Interstitial N in G-La2Si2O7 (P21/c) was studied in r2SCAN, where its change in total magnetization of the cell upon insertion of one N atom equals 1 μ_B.
Within r2SCAN, interstitial N in MgCu2-type SrAl2 (Fd-3m) is found to have a change in total magnetization of the cell upon insertion of one N atom of 0.00 μ_B.